According to r2SCAN, CsCu6O8 in No. 65 has a highest magnetic moment on any atom of 0.49 Bohr magnetons, a saturation magnetisation μ_0M_s of 0.00 T, a magnitude of the spin polarization at the Fermi level of 0.00 % and a min(E_non-FM) − EFM of -6 meV per magnetic atom.

At the HSE06 level, NbTe2I2 in No. 12 shows a calculated direct band gap of 0.86 eV and a calculated band-gap energy (incl. SOC) of 0.75 eV.